Simulation summary

Within PBE, Ta3Ru2 (P4/mmm) is found to have a computed energy band gap of 0.00 eV.